First-principles data

r2SCAN predicts that an In atom (bonded to 6 O; 3.65 Å from the defect) at interstitial H (charge +1; as a hydroxyl; nearest metals Zn at 2.6 Å, Zn at 2.6 Å, Zn at 2.7 Å, In at 2.9 Å and Ga at 3.1 Å) in InGaZnO4 (amorphous, quench rate = 270 K/ps) (remark: such values missed their lab check, which had only other elements; a learned potential made the glass) has a ¹¹⁵In C_Q of 231 MHz and an electric field gradient asymmetry parameter of 0.54.